Computed values

- MnFe8Ni3 (space group Pmmm, no. 47): DFT-PBEsol atomic volume 11.1 Å³/atom
- Sr2GaTe4 (space group P21/m, no. 11): DFT (r2SCAN) atomic volume 34.2 Å³/atom
- ordered Si0.125Ge0.875 (space group P-4m2, no. 115), pressurized to 6 GPa: Tersoff (force field) atomic volume 20.8 Å³/atom
- YbPt5 (space group P6/mmm, no. 191): DFT-PBEsol atomic volume 17.6 Å³/atom
- TaMoSi (space group Pnma, no. 62): DFT (r2SCAN) atomic volume 15.4 Å³/atom
- ordered Cs1.5Na1.5P (space group P3m1, no. 156): SG4 atomic volume 38.4 Å³/atom
- Ni2CuAl6 (space group Immm, no. 71): r2SCAN+rVV10 atomic volume 15.1 Å³/atom
- TaNbWMo (space group F-43m, no. 216), +0.75% axial strain in the [001] direction: DFT (r2SCAN) atomic volume 16.8 Å³/atom
- VMoPd8 (space group P4/m, no. 83): DFT-PBEsol atomic volume 14.3 Å³/atom
- TaZr2C (space group Cmmm, no. 65): DFT (r2SCAN) atomic volume 17.7 Å³/atom
- Sb5Te2 (space group I4/mmm, no. 139): DFT (LDA) atomic volume 26.9 Å³/atom
- CdHgZn6Te8 (space group Cm), -3% uniaxial strain along [010]: DFT (r2SCAN) atomic volume 29.8 Å³/atom